formula; symmetry; case; functional; remark; result
an adlayer of Cp on Ru(0001); -; 1.02 nm² cell; rev-vdW-DF2; -; "surface work function at 1.0 adsorbates/nm² 4.46 eV; average QTAIM (Bader) charge per adsorbate at 1.0 nm⁻² -0.32 e; surface work function at 2.0 adsorbates/nm² 3.96 eV; average QTAIM (Bader) charge per adsorbate at 2.0 nm⁻² -0.40 e; surface work function at 2.9 adsorbates/nm² 3.64 eV; average QTAIM (Bader) charge per adsorbate at 2.9 nm⁻² -0.49 e"
an adlayer of atomic N on Si-terminated MnP-type RhSi(011) (axes b < a < c); -; 1.58 nm² cell; rev-vdW-DF2; the surface itself rearranges; "surface work function at 10.1 adsorbates/nm² 5.57 eV; average QTAIM (Bader) charge per adsorbate at 10.1 nm⁻² -1.72 e"
H/Al(111) with 29.0 H atoms nm⁻² adsorbed on the originally clean surface; -; cell area 0.83 nm²; r2SCAN+rVV10; "a rebuilt layer, which a real surface needn't reach; this method missed its lab check on level shifts"; "vacuum level relative to the Fermi level 4.00 eV; work function shift with respect to the unmodified surface -0.19 eV"
slab of Mo(110) with preadsorbed O (0.50 ML, 2×1 pattern, threefold hollow positions) and 7.2 Cl atoms subsequently adsorbed per nm²; -; cell area 1.12 nm²; r2SCAN+rVV10; "a rebuilt layer, which a real surface needn't reach; this method missed its lab check on level shifts"; "vacuum level relative to the Fermi level 5.21 eV; work function shift with respect to the unmodified surface 0.04 eV"
copper; Fm-3m; freestanding 1.07-nm-thick (100)-oriented thin film, 6 layers of atoms, upper face decorated with ordered hydrogen adatoms at an areal density of 7.8 nm⁻²; DFT-r2SCAN; this method missed its lab check on elements' work functions; electron work function W, mean of the top and bottom sides 4.54 eV
NiAl; Pm-3m; free-standing 0.74 nm thick (111) film, 9 atomic layers, both faces Al-terminated, with 7.1 Cl atoms/nm² adsorbed in an ordered layer on the top face; PBEsol on rescaled r2SCAN geometries; this method missed its lab check on elements' work functions; electron work function W, mean of the top and bottom sides 5.16 eV
pseudomorphic Pt overlayer on Nb(100); -; 3-layer film; r2SCAN+rVV10; -; "vacuum level relative to the Fermi level 5.33 eV; closest film–substrate contact to Nb, first film layer 2.67 angstrom; Bader charge per atom in the first layer -0.86 e; abs(μ_spin) per atom (Hirshfeld, top layer) 0.00 Bohr magnetons; surface d-band center vs. E_F, top layer -2.21 eV"
pseudomorphic Ag overlayer on Rh(110); -; 1-monolayer film; r2SCAN+rVV10; the slab's magnetism may be an artefact; "vacuum level relative to the Fermi level 4.46 eV; closest film–substrate contact to Rh, first film layer 2.80 angstrom; Bader charge per atom in the first layer 0.03 e; abs(μ_spin) per atom (Hirshfeld, top layer) 0.00 Bohr magnetons; surface d-band center vs. E_F, top layer -3.98 eV"
Ta; Im-3m; free-standing 1.87 nm thick (110) film, 8 atomic layers; DFT-r2SCAN; this method missed its lab check on elements' work functions; workfunction ϕ 4.83 eV
an adlayer of SiF on Si-terminated C54-TiSi2(111); -; 1.36 nm² cell; rev-vdW-DF2; "the surface itself rearranges; lies above a mixture of thinner and denser layers in rev-vdW-DF2"; "surface work function at 2.9 adsorbates/nm² 5.39 eV; average QTAIM (Bader) charge per adsorbate at 2.9 nm⁻² -0.20 e; surface work function at 10.3 adsorbates/nm² 6.54 eV; average QTAIM (Bader) charge per adsorbate at 10.3 nm⁻² -0.10 e"
iridium; Fm-3m; freestanding 0.68-nm-thick (110)-oriented thin film, 5 layers of atoms, upper face decorated with ordered fluorine adatoms at an areal density of 9.5 nm⁻²; PBEsol on rescaled r2SCAN geometries; this method missed its lab check on elements' work functions; electron work function W, mean of the top and bottom sides 6.22 eV
pseudomorphic V overlayer on Au(110); -; 1-monolayer film; r2SCAN+rVV10; -; "vacuum level relative to the Fermi level 3.53 eV; closest film–substrate contact to Au, first film layer 2.69 angstrom; Bader charge per atom in the first layer 0.95 e; abs(μ_spin) per atom (Hirshfeld, top layer) 2.86 Bohr magnetons; surface d-band center vs. E_F, top layer 0.80 eV"
pseudomorphic Re on monolayer WS2; -; 3 monolayers; r2SCAN+rVV10; -; "vacuum level relative to the Fermi level 4.52 eV; closest film–substrate contact to S, first film layer 2.37 angstrom; Bader charge per atom in the first layer 0.02 e; abs(μ_spin) per atom (Hirshfeld, top layer) 0.00 Bohr magnetons; surface d-band center vs. E_F, top layer -0.68 eV"
an adlayer of CHC on Si-terminated Mo5Si3(110); -; 1.01 nm² cell; rev-vdW-DF2; the surface itself rearranges; "surface work function at 7.0 adsorbates/nm² 3.94 eV; average QTAIM (Bader) charge per adsorbate at 7.0 nm⁻² -1.46 e; surface work function at 8.0 adsorbates/nm² 3.76 eV; average QTAIM (Bader) charge per adsorbate at 8.0 nm⁻² -1.38 e; surface work function at 9.0 adsorbates/nm² 3.62 eV; average QTAIM (Bader) charge per adsorbate at 9.0 nm⁻² -1.18 e"
tungsten monocarbide; P-6m2; freestanding 1.28-nm-thick (0001)-oriented thin film, 9-layer slab, W-terminated on both sides; PBEsol on rescaled r2SCAN geometries; this method missed its lab check on elements' work functions; workfunction ϕ 5.01 eV
scandium trialuminide; Pm-3m; freestanding 1.18-nm-thick (111)-oriented thin film, 5 layers of atoms, upper face decorated with ordered hydrogen adatoms at an areal density of 3.5 nm⁻²; PBEsol on rescaled r2SCAN geometries; this method missed its lab check on elements' work functions; electron work function W, mean of the top and bottom sides 4.23 eV
adsorbed SiCl on the (0001) surface of cobalt; -; A = 0.85 nm²; rev-vdW-DF2; -; "surface work function at 1.2 adsorbates/nm² 5.24 eV; average QTAIM (Bader) charge per adsorbate at 1.2 nm⁻² 0.29 e; surface work function at 4.7 adsorbates/nm² 5.14 eV; average QTAIM (Bader) charge per adsorbate at 4.7 nm⁻² 0.35 e; surface work function at 5.9 adsorbates/nm² 5.11 eV; average QTAIM (Bader) charge per adsorbate at 5.9 nm⁻² 0.36 e"
pseudomorphic Ta on Hf(0001); -; 1 monolayer; r2SCAN+rVV10; the slab's magnetism may be an artefact; "vacuum level relative to the Fermi level 4.65 eV; closest film–substrate contact to Hf, first film layer 2.91 angstrom; abs(μ_spin) per atom (Hirshfeld, top layer) 0.33 Bohr magnetons; surface d-band center vs. E_F, top layer 0.89 eV"
pseudomorphic Cu overlayer on Au(110); -; 1-monolayer film; r2SCAN+rVV10; a form with a torn or sheared substrate is lower; "vacuum level relative to the Fermi level 4.58 eV; closest film–substrate contact to Au, first film layer 2.52 angstrom; Bader charge per atom in the first layer 0.31 e; abs(μ_spin) per atom (Hirshfeld, top layer) 0.00 Bohr magnetons; surface d-band center vs. E_F, top layer -2.11 eV"
initially bare TiN(111), ending in Ti, after replacing 1.1 N per nm² by 3 Cl each; -; 0.93 nm² cell; r2SCAN+rVV10; its electronic state is in doubt; "vacuum level relative to the Fermi level 4.28 eV; work function shift with respect to the unmodified surface -0.29 eV"
an adlayer of CH on Al/Ir-terminated IrAl(110); -; 1.02 nm² cell; rev-vdW-DF2; -; "surface work function at 1.0 adsorbates/nm² 4.95 eV; average QTAIM (Bader) charge per adsorbate at 1.0 nm⁻² -0.46 e; surface work function at 3.9 adsorbates/nm² 4.68 eV; average QTAIM (Bader) charge per adsorbate at 3.9 nm⁻² -0.99 e; surface work function at 5.9 adsorbates/nm² 4.49 eV; average QTAIM (Bader) charge per adsorbate at 5.9 nm⁻² -0.92 e"
PtAl; P2_13; freestanding 1.71-nm-thick (100)-oriented thin film, 14-atomic-layer slab, Al/Pt termination on both sides, each cut 0.92 Å above the adjacent Al/Pt layer; PBEsol on rescaled r2SCAN geometries; this method missed its lab check on elements' work functions; workfunction ϕ 4.51 eV
metallic silver; Fm-3m; freestanding 0.44-nm-thick (110)-oriented thin film, thickness of 3 atomic planes; DFT-r2SCAN; this method missed its lab check on elements' work functions; workfunction ϕ 4.26 eV
pseudomorphic Os on bare MgO(100); -; 2 monolayers; r2SCAN+rVV10; -; "vacuum level relative to the Fermi level 5.19 eV; closest film–substrate contact to O, first film layer 2.22 angstrom; Bader charge per atom in the first layer -0.16 e; abs(μ_spin) per atom (Hirshfeld, top layer) 0.83 Bohr magnetons; surface d-band center vs. E_F, top layer -1.62 eV"